PuBa$_5$S$_6$ (C2/m) by r2SCAN+rVV10 → first-neighbor distance r(Pu–S) 2.95 Å, first-neighbor distance r(Ba–S) 3.13 Å
TiHfCSb (P$\bar{3}$m1) by r2SCAN → first-neighbor distance r(Ti–C) 2.20 Å, first-neighbor distance r(Hf–C) 2.28 Å, first-neighbor distance r(Ti–Sb) 2.87 Å
Ni2Pt (P-1) by r2SCAN → nearest-neighbour spacing d(Ni–Ni) 2.48 Å, first-neighbor distance r(Ni–Pt) 2.52 Å
Rh$_2$V$_3$Nb$_3$ (R32) by r2SCAN → first-neighbor distance r(Nb–V) 2.48 Å, first-neighbor distance r(V–Rh) 2.73 Å
Ga$_3$Mn$_2$ (P4/m) by r2SCAN → first-neighbor distance r(Mn–Ga) 2.64 Å, nearest-neighbour spacing d(Ga–Ga) 2.65 Å
IrIBr$_6$ (C2/m) by r2SCAN+rVV10 → first-neighbor distance r(Ir–Br) 2.45 Å, first-neighbor distance r(I–Br) 2.73 Å
La$_4$Ge$_3$ (I$\bar{4}$3d) by r2SCAN → first-neighbor distance r(La–Ge) 3.08 Å
Al$_2$Pt$_2$MgY (P$\bar{3}$m1) by r2SCAN → first-neighbor distance r(Pt–Al) 2.53 Å, first-neighbor distance r(Mg–Al) 2.83 Å, first-neighbor distance r(Y–Pt) 3.14 Å
CdSr$_2$O$_2$Cl$_2$ (C2/m) by r2SCAN → first-neighbor distance r(Cd–O) 2.02 Å, first-neighbor distance r(Sr–O) 2.40 Å, first-neighbor distance r(Cd–Cl) 3.05 Å
IrMnPbO$_6$ (P$\bar{3}$1c) by r2SCAN+U → first-neighbor distance r(Mn–O) 1.90 Å, first-neighbor distance r(Ir–O) 1.93 Å, first-neighbor distance r(Pb–O) 2.48 Å
CoNi$_3$Se$_4$ (P$\bar{4}$3m) by r2SCAN → first-neighbor distance r(Ni–Se) 2.31 Å, first-neighbor distance r(Co–Se) 2.33 Å
SnNi$_8$Sc$_3$ (P3m1) by r2SCAN → nearest-neighbour spacing d(Ni–Ni) 2.38 Å, first-neighbor distance r(Sc–Ni) 2.77 Å, first-neighbor distance r(Ni–Sn) 2.78 Å
MgY$_3$N (Cmmm) by r2SCAN → first-neighbor distance r(Y–N) 2.41 Å, nearest-neighbour spacing d(Mg–Mg) 3.29 Å
GaTl$_2$NaBr$_4$ (P2/m) by r2SCAN+rVV10 → first-neighbor distance r(Na–Br) 3.00 Å, first-neighbor distance r(Ga–Br) 3.09 Å, first-neighbor distance r(Tl–Br) 3.25 Å
C$_{10}$H$_{14}$N$_2$O$_4$Se (P2$_1$) by r2SCAN+rVV10 → first-neighbor distance r(C–Se) 1.98 Å
Co$_2$SrGeN (Cmcm) by r2SCAN → first-neighbor distance r(Co–N) 1.76 Å, first-neighbor distance r(Co–Ge) 2.46 Å, first-neighbor distance r(Sr–N) 2.66 Å
Cr$_2$LuSi$_2$ (I4/mmm) by r2SCAN → nearest-neighbour spacing d(Si–Si) 2.34 Å, first-neighbor distance r(Cr–Si) 2.46 Å, first-neighbor distance r(Lu–Si) 3.00 Å
Ni2Rh2AsP (P4mm) by r2SCAN → first-neighbor distance r(Rh–P) 2.24 Å, first-neighbor distance r(Ni–P) 2.26 Å, first-neighbor distance r(Rh–As) 2.36 Å
La2MnZn3Ge4 (P-4m2) by r2SCAN → first-neighbor distance r(Zn–Ge) 2.47 Å, first-neighbor distance r(Mn–Ge) 2.59 Å, first-neighbor distance r(La–Ge) 3.30 Å
C18H17F3N2 (P-1) by r2SCAN+rVV10 → first-neighbor distance r(C–H) 1.08 Å, first-neighbor distance r(C–N) 1.31 Å, nearest-neighbour spacing d(N–N) 1.32 Å, nearest-neighbour spacing d(C–C) 1.35 Å, first-neighbor distance r(C–F) 1.35 Å
BYNO (C2/m) by r2SCAN → first-neighbor distance r(Nb–O) 2.00 Å, first-neighbor distance r(Y–O) 2.24 Å, first-neighbor distance r(Ba–O) 2.78 Å
Cd$_2$LaLiO$_4$ (Cmcm) by r2SCAN → first-neighbor distance r(Li–O) 1.89 Å, first-neighbor distance r(Cd–O) 2.24 Å, first-neighbor distance r(La–O) 2.49 Å
Pu$_3$Li$_4$AsS$_8$ (R$\bar{3}$m) by r2SCAN → first-neighbor distance r(As–S) 2.64 Å, first-neighbor distance r(Li–S) 2.71 Å, first-neighbor distance r(Pu–S) 2.76 Å
CuRhNbTa (Pmmm) by r2SCAN → first-neighbor distance r(Rh–Cu) 2.77 Å, first-neighbor distance r(Ta–Nb) 2.77 Å